Calculated properties

Crystal & System & Method & Remark & Result \\
\hline
In-terminated InAs(001)/Al$_2$O$_3$ heterostructure & mean line of the regular Al atoms inside the amorphous Al2O3 in a stack & r2SCAN ΔSCF on HSE06 geometries & one small model of the interface & energy separation between the Al 2p core level and the InAs VBM, after calibration to one experimental XPS peak 74.21 eV \\
Pt(111)/amorphous Al$_2$O$_3$/Pt(111) stack & mean line of the regular Al atoms 3 to 5.5 Å from the metal in the amorphous Al2O3 in a stack & PBEsol ΔSCF on r2SCAN geometries & one small model of the interface; the oxide's binding energies are probably too high & aluminum 2p photoelectron binding energy E$_b$ below the Fermi level, calibrated to one experimental reference line 73.95 eV \\
amorphous HfO2 between TiN(001) electrodes with 5.2 more O per nm² & added Al atom (bonded to 2 O at 1.77 to 1.81 Å and 2 N at 1.86 to 1.90 Å; 0.9 Å outside the electrode's outer plane) at Al on Ti's site (0.9 Å outside the electrode's outer plane) in a stack & r2SCAN ΔSCF & atoms' shifts narrowly missed their lab check; one small model of the interface; the stack has a lower, rebuilt form; includes a wider rearrangement of the stack; atoms move off their sites; the oxide's binding energies are probably too high & aluminum 2p photoelectron binding energy E$_b$ below the Fermi level, calibrated to one experimental reference line 73.48 eV \\
amorphous HfO2 between Ti3AlC(001) electrodes & Al atom (bonded to 7 Ti at 2.64 to 2.84 Å, 1 Al at 2.83 Å and 1 Hf at 3.12 Å; bonded to the added Al; in the electrode's outer plane) at Al on Ti's site (in the electrode's outer plane) in a stack & LAK ΔSCF on r2SCAN geometries & atoms' shifts narrowly missed their lab check; one small model of the interface; the stack's own moments are left out & aluminum 2p photoelectron binding energy E$_b$ below the Fermi level, calibrated to one experimental reference line 71.69 eV \\
amorphous Al$_2$O$_3$ capacitor with TaN(001) electrodes and 4.8 excess O atoms per nm² & mean line of the regular Al atoms 3 to 5.5 Å from the metal in the amorphous Al2O3 in a stack & LAK ΔSCF on r2SCAN geometries & one small model of the interface; the stack has a lower, rebuilt form; the oxide's binding energies are probably too high & aluminum 2p photoelectron binding energy E$_b$ below the Fermi level, calibrated to one experimental reference line 75.50 eV \\
amorphous Al$_2$O$_3$ capacitor with TiN(001) electrodes and 5.2 excess O atoms per nm² & Al atom (bonded to 4 O at 1.75 to 1.92 Å; 2.8 Å from the defect's centre; 3.3 Å into the amorphous Al2O3 from the electrode's outer plane) at an O vacancy (1.9 Å into the amorphous Al2O3 from the electrode's outer plane) in a stack & r2SCAN ΔSCF & atoms' shifts narrowly missed their lab check; one small model of the interface; the stack has a lower, rebuilt form; the oxide's binding energies are probably too high & aluminum 2p photoelectron binding energy E$_b$ below the Fermi level, calibrated to one experimental reference line 74.87 eV \\
amorphous Al$_2$O$_3$ sandwiched between W(110) electrodes with 6.2 additional O atoms/nm² & Al atom (bonded to 3 O at 1.79 to 1.93 Å and 2 W at 2.62 to 2.73 Å; 2.1 Å into the amorphous Al2O3 from the electrode's outer plane) in a stack & LAK ΔSCF on r2SCAN geometries & atoms' shifts narrowly missed their lab check; one small model of the interface; the stack has a lower, rebuilt form; the oxide's binding energies are probably too high & aluminum 2p photoelectron binding energy E$_b$ below the Fermi level, calibrated to one experimental reference line 73.85 eV \\
orthorhombic Hf0.5Zr0.5O2 between TiN(111) electrodes with 5.6 more O per nm² & added Al atom (bonded to 2 O at 1.85 to 2.11 Å, 2 N at 1.95 to 2.04 Å and 1 Ti at 2.96 Å; in the electrode's outer plane that the polarization points towards) at Al on N's site (in the electrode's outer plane that the polarization points towards) in a stack & LAK ΔSCF on r2SCAN geometries & atoms' shifts narrowly missed their lab check; one small model of the interface; the oxide has a head-to-head domain wall; includes a wider rearrangement of the stack; atoms move off their sites; the oxide's binding energies are probably too high & aluminum 2p photoelectron binding energy E$_b$ below the Fermi level, calibrated to one experimental reference line 74.32 eV \\
amorphous Al$_2$O$_3$ sandwiched between Mo(110) electrodes with 6.2 additional O atoms/nm² & Al atom (bonded to 4 O at 1.72 to 1.83 Å; 5.0 Å into the amorphous Al2O3 from the electrode's outer plane) in a stack & LAK ΔSCF on r2SCAN geometries & atoms' shifts narrowly missed their lab check; one small model of the interface; the stack has a lower, rebuilt form; the oxide's binding energies are probably too high & aluminum 2p photoelectron binding energy E$_b$ below the Fermi level, calibrated to one experimental reference line 75.27 eV \\
amorphous HfO2 and amorphous SiO2 between TiN(001) electrodes with 1.7 more O per nm² & added Al atom (bonded to 5 O at 1.85 to 1.95 Å; 2.3 Å into the amorphous HfO2 from the electrode's outer plane) at Al on N's site (2.3 Å into the amorphous HfO2 from the electrode's outer plane) in a stack & LAK ΔSCF on r2SCAN geometries & atoms' shifts narrowly missed their lab check; one small model of the interface; includes a wider rearrangement of the stack; atoms move off their sites; the oxide's binding energies are probably too high & aluminum 2p photoelectron binding energy E$_b$ below the Fermi level, calibrated to one experimental reference line 75.66 eV \\